the aqueous cleavage of the Si-O bond of Si(OH)3-OSi(OH)2F (a cluster model of SiO2) by HF, 3 further explicit waters, etchant at 1 mol/L, associative path / ωB97M-V/SMD//B3LYP-D4 (remark: this method missed its lab check) / overall free-energy barrier ΔG‡ (25 °C, largest climb from the reactants or any earlier minimum) 46.6 kJ mol⁻¹ / log10 of the per-bond transition state theory rate in s⁻¹ at 25 °C in 1 M etchant 4.6 / base-10 logarithm of the second-order rate constant per bond in L/(mol·s) from the Eyring equation at 25 °C and infinite dilution 4.6
cleavage of the Si–O bond in Si(OH)₃-OH by aqueous HF, 6 further explicit waters, etchant at 1 mol/L, associative path / PBE0-D3(BJ)/SMD//B3LYP-D4 (remark: this method missed its lab check) / overall free-energy barrier ΔG‡ (25 °C, largest climb from the reactants or any earlier minimum) 57.6 kJ mol⁻¹ / log10 of the per-bond transition state theory rate in s⁻¹ at 25 °C in 1 M etchant 2.7
aqueous cleavage of the Si-N bond of Si(OSi(OH)3)(OH)2-NHSiH3 (a cluster model of nitride with silica on it) by H2F3⁻, 3 further explicit waters, etchant at 1 mol/L, associative path / ωB97M-V/SMD//B3LYP-D4 (remark: this method missed its lab check; ωB97M-V's Si-N barriers are far below those from measured etch rates) / overall free-energy barrier ΔG‡ (25 °C, largest climb from the reactants or any earlier minimum) 33.9 kJ mol⁻¹ / log10 of the per-bond transition state theory rate in s⁻¹ at 25 °C in 1 M etchant 6.9 / base-10 logarithm of the second-order rate constant per bond in L/(mol·s) from the Eyring equation at 25 °C and infinite dilution 6.9
rupture of the Si–N linkage of Si(CH₃)₃-NHSiH₃ (a molecular model of SiCN) on attack by HF together with H₃PO₄ in water, 3 further explicit waters, etchant at 1 mol/L, its parts already together, direct path with no adduct / ωB97M-V/C-PCM//B3LYP-D4 (remark: this method missed its lab check; a lower path may exist; ωB97M-V's Si-N barriers are far below those from measured etch rates) / overall free-energy barrier ΔG‡ (25 °C, largest climb from the reactants or any earlier minimum) 51.4 kJ mol⁻¹ / log10 of the Eyring rate constant per bond (s⁻¹) at 25 °C and 1 M preassociated etchant 3.8
Ti–O bond cleavage in Ti(OH)₃-OTi(OH)₃ (a cluster model of TiO₂) by H₂SO₄ in aqueous solution, 3 further explicit waters, etchant at 1 mol/L, its parts already together, a path on which the metal first binds the new group / ωB97M-V/SMD//B3LYP-D4 (remark: this method missed its lab check; the metal has fewer neighbors than in many solids, so may react far more easily than its film; the metal may hold too few waters; ωB97M-V's barriers on metals are below measured ones; forms with a further bridge, which can be much lower, were left out) / overall free-energy barrier ΔG‡ (25 °C, largest climb from the reactants or any earlier minimum) 38.0 kJ mol⁻¹ / log10 of the Eyring rate constant per bond (s⁻¹) at 25 °C and 1 M preassociated etchant 6.1
aqueous-phase reaction of HF with SiF₃-SiH(SiH₃)₂ (Si cluster model) that breaks the Si-Si bond, 3 further explicit waters, etchant at 1 mol/L, an alternative to the lowest path found, associative path / ωB97M-V/C-PCM//B3LYP-D4 (remark: this method missed its lab check) / overall free-energy barrier ΔG‡ (25 °C, largest climb from the reactants or any earlier minimum) 101.9 kJ mol⁻¹
aqueous cleavage of the Si-Sb bond of SiF3-SbH2 (a cluster model of antimony-doped silicon) by F⁻, 3 further explicit waters, etchant at 1 mol/L, associative path / DLPNO-CCSD(T)/CBS//B3LYP-D4 plus ωB97M-V/SMD solvation (remark: this method missed its lab check; rough, as its top isn't a saddle) / overall free-energy barrier ΔG‡ (25 °C, largest climb from the reactants or any earlier minimum) 37.6 kJ mol⁻¹ / log10 of the per-bond transition state theory rate in s⁻¹ at 25 °C in 1 M etchant 6.2
water-induced Si–N bond scission in aqueous SiF₃-NHBH₂ (a molecular model of SiBN), 3 further explicit waters, in pure water, an alternative to the lowest path found, associative path / LC-ωPBE-D3(BJ)/SMD//B3LYP-D4 (remark: this method missed its lab check; rough, as a constrained structure stands in for a saddle; a structure keeps a stray imaginary mode; ωB97M-V's Si-N barriers are far below those from measured etch rates) / overall free-energy barrier ΔG‡ (25 °C, largest climb from the reactants or any earlier minimum) 45.5 kJ mol⁻¹
aqueous Si–Ge oxidation reaction between H₂O₂ and the Si(OH)₂F–GeH₃ molecular cluster model of SiGe, 3 further explicit waters, etchant at 1 mol/L, multistep oxidation / PBE0-D3(BJ)/SMD//B3LYP-D4 (remark: this method missed its lab check; ωB97M-V's barriers for Ge and SiGe are far above those from measured etch rates) / overall free-energy barrier ΔG‡ (25 °C, largest climb from the reactants or any earlier minimum) 68.8 kJ mol⁻¹ / log10 of the per-bond transition state theory rate in s⁻¹ at 25 °C in 1 M etchant 0.7
the aqueous cleavage of the Si-C bond of SiF3-C2H5 (a cluster model of a low-k film, as made or after a plasma) by water, 3 further explicit waters, in pure water, an alternative to the lowest path found, associative path / r2SCAN-D4/SMD//B3LYP-D4 (remark: this method missed its lab check) / overall free-energy barrier ΔG‡ (25 °C, largest climb from the reactants or any earlier minimum) 127.4 kJ mol⁻¹
oxidation of SiH₃-H at its Si-H bond by H₂O₂ with F⁻ ions in aqueous solution, 3 further explicit waters, etchant at 1 mol/L, its parts already together, multistep oxidation / DLPNO-CCSD(T)/CBS//B3LYP-D4 plus ωB97M-V/SMD solvation (remark: this method missed its lab check) / overall free-energy barrier ΔG‡ (25 °C, largest climb from the reactants or any earlier minimum) 117.8 kJ mol⁻¹ / log10 of the Eyring rate constant per bond (s⁻¹) at 25 °C and 1 M preassociated etchant -7.8
F⁻-induced scission of the Si-Br bond of the halogen-etched Si model cluster Si(SiH₃)₃-Br in water, 6 further explicit waters, etchant at 1 mol/L, associative path / LC-ωPBE-D3(BJ)/SMD//B3LYP-D4 (remark: this method missed its lab check; rough, as its top isn't a saddle) / overall free-energy barrier ΔG‡ (25 °C, largest climb from the reactants or any earlier minimum) 26.5 kJ mol⁻¹ / log10 of the per-bond transition state theory rate in s⁻¹ at 25 °C in 1 M etchant 8.2
aqueous cleavage of the Si-H bond of SiF₃-H by OH⁻ with N(CH₃)₄⁺, 3 further explicit waters, etchant at 1 mol/L, its parts already together, an alternative to the lowest path found, associative path / PBE0-D3(BJ)/SMD//B3LYP-D4 (remark: this method missed its lab check; rough, as a constrained structure stands in for a saddle) / overall free-energy barrier ΔG‡ (25 °C, largest climb from the reactants or any earlier minimum) 97.4 kJ mol⁻¹
Y-O bond scission of Y(OH)₂(H₂O)-OSi(OH)₃ by water in aqueous solution, as a cluster model of Y silicate, 3 further explicit waters, in pure water, hydrolysis / r2SCAN-D4/SMD//B3LYP-D4 (remark: this method missed its lab check; the metal has fewer neighbors than in many solids, so may react far more easily than its film; the metal may hold too few waters; ωB97M-V's barriers on metals are below measured ones; forms with a further bridge, which can be much lower, were left out) / overall free-energy barrier ΔG‡ (25 °C, largest climb from the reactants or any earlier minimum) 26.2 kJ mol⁻¹ / base-10 logarithm of the per-bond Eyring rate (s⁻¹) in neat water at 25 °C 8.2
aqueous cleavage of the Si-N bond of SiCl(OH)2-NHSiH3 (a cluster model of nitride with leftover Cl) by H2PO4⁻, 3 further explicit waters, etchant at 1 mol/L, associative path / PBE0-D3(BJ)/SMD//B3LYP-D4 (remark: this method missed its lab check; ωB97M-V's Si-N barriers are far below those from measured etch rates) / overall free-energy barrier ΔG‡ (25 °C, largest climb from the reactants or any earlier minimum) 21.0 kJ mol⁻¹ / log10 of the per-bond transition state theory rate in s⁻¹ at 25 °C in 1 M etchant 9.1
F⁻(aq) with NH₄⁺(aq) cleaving the Si-Si bond of SiHF-Si on an edge of a ten-atom silicon cluster capped with H modelling a (100) surface, 3 further explicit waters, etchant at 1 mol/L, its parts already together, an alternative to the lowest path found, associative path / PBE0-D3(BJ)/SMD//B3LYP-D4 (remark: this method missed its lab check; rough, as a constrained structure stands in for a saddle) / overall free-energy barrier ΔG‡ (25 °C, largest climb from the reactants or any earlier minimum) 70.0 kJ mol⁻¹
aqueous SiF₃-NHCH₃ + OH⁻ reaction (Si–N cleavage, SiCN cluster model), 3 further explicit waters, etchant at 1 mol/L, associative path / ωB97M-V/C-PCM//B3LYP-D4 (remark: this method missed its lab check; ωB97M-V's Si-N barriers are far below those from measured etch rates) / overall free-energy barrier ΔG‡ (25 °C, largest climb from the reactants or any earlier minimum) 42.8 kJ mol⁻¹ / log10 of the per-bond transition state theory rate in s⁻¹ at 25 °C in 1 M etchant 5.3
aqueous reaction Si(NH₂)₂(OH)-NHSiH₃ + HF₂⁻ (Si–N scission, SiN_x cluster model), 1 further explicit water, etchant at 1 mol/L, associative path / LC-ωPBE-D3(BJ)/SMD//B3LYP-D4 (remark: this method missed its lab check; probably overstates the barrier, as another protonated group would leave first; with so few waters the barrier may be far off; ωB97M-V's Si-N barriers are far below those from measured etch rates) / overall free-energy barrier ΔG‡ (25 °C, largest climb from the reactants or any earlier minimum) 66.0 kJ mol⁻¹ / log10 of the per-bond transition state theory rate in s⁻¹ at 25 °C in 1 M etchant 1.2
the aqueous cleavage of the Si-N bond of Si(NHSiH3)2(NH2)-NH2 (a cluster model of silicon nitride) by H2F3⁻, 3 further explicit waters, etchant at 1 mol/L, an alternative to the lowest path found, associative path / ωB97M-V/C-PCM//B3LYP-D4 (remark: this method missed its lab check; ωB97M-V's Si-N barriers are far below those from measured etch rates) / overall free-energy barrier ΔG‡ (25 °C, largest climb from the reactants or any earlier minimum) 37.3 kJ mol⁻¹
Si–O bond cleavage in Si(OH)₂F-OSi(OH)₃ (a cluster model of SiO₂) by H₃PO₄ in aqueous solution, 4 further explicit waters, etchant at 1 mol/L, associative path / ωB97M-V/SMD//B3LYP-D4 (remark: this method missed its lab check) / overall free-energy barrier ΔG‡ (25 °C, largest climb from the reactants or any earlier minimum) 61.6 kJ mol⁻¹ / log10 of the per-bond transition state theory rate in s⁻¹ at 25 °C in 1 M etchant 2.0 / base-10 logarithm of the second-order rate constant per bond in L/(mol·s) from the Eyring equation at 25 °C and infinite dilution 2.0
aqueous AlCl₂(H₂O)-SbH₂ + OH⁻ reaction (Al–Sb cleavage, AlSb cluster model), 3 further explicit waters, etchant at 1 mol/L, hydrolysis / ωB97M-V/C-PCM//B3LYP-D4 (remark: this method missed its lab check; the metal has fewer neighbors than in many solids, so may react far more easily than its film; the metal may hold too few waters; ωB97M-V's barriers on metals are below measured ones) / overall free-energy barrier ΔG‡ (25 °C, largest climb from the reactants or any earlier minimum) 8.7 kJ mol⁻¹ / log10 of the per-bond transition state theory rate in s⁻¹ at 25 °C in 1 M etchant 11.3
the aqueous cleavage of the Si-N bond of SiF3-N(SiH3)2 (a cluster model of silicon nitride) by F⁻, 2 further explicit waters, etchant at 1 mol/L, associative path / PBE0-D3(BJ)/SMD//B3LYP-D4 (remark: this method missed its lab check; ωB97M-V's Si-N barriers are far below those from measured etch rates) / overall free-energy barrier ΔG‡ (25 °C, largest climb from the reactants or any earlier minimum) 51.3 kJ mol⁻¹ / log10 of the per-bond transition state theory rate in s⁻¹ at 25 °C in 1 M etchant 3.8
the aqueous oxidation of the Si-Si bond of SiH2(SiH3)-SiH3 (a cluster model of silicon) by H2O2, 2 further explicit waters, etchant at 1 mol/L, an alternative to the lowest path found, multistep oxidation / ωB97M-V/SMD//B3LYP-D4 (remark: this method missed its lab check; a structure keeps a stray imaginary mode) / overall free-energy barrier ΔG‡ (25 °C, largest climb from the reactants or any earlier minimum) 123.1 kJ mol⁻¹
aqueous cleavage of the Si-O bond of Si(OH)F2-OH by HF2⁻ with NH4⁺, 3 further explicit waters, etchant at 1 mol/L, its parts already together, associative path / LC-ωPBE-D3(BJ)/SMD//B3LYP-D4 (remark: this method missed its lab check) / overall free-energy barrier ΔG‡ (25 °C, largest climb from the reactants or any earlier minimum) 41.2 kJ mol⁻¹ / log10 of the Eyring rate constant per bond (s⁻¹) at 25 °C and 1 M preassociated etchant 5.6